Simulation summary

We ran r²SCAN on the recoil ejection of HfBr2 from the surface of originally bare monoclinic HfO2(-111) on which O has been replaced by 2 Br at 0.8 per nm² (kick along the outward normal to the entire HfBr2 group with the ligands it shares with neighbours, 5 Hf–O and 3 Br–Hf surface bonds, Hf 1.98 Å beneath the top atom, cell area 1.31 nm², 0 K) (remark: not checked against measurements) and found that its ΔE for removal of neutral HfBr2 to infinity (all atoms frozen) is 19.48 eV.
When the recoil ejection of S from the surface of initially bare Mo(110), then modified (added S: 3.6 per nm²) (kick along the outward normal to the S atom, which has 4 S-Mo bonds to the surface and is outermost, 0.84 nm² cell at 0 K) is calculated with RPBE on r2SCAN geometries (remark: the same calculation in r2SCAN missed its lab check on differences between elements' cohesive energies), the vertical dissociation energy for removing a neutral sulfur atom at fixed geometry is 5.99 eV.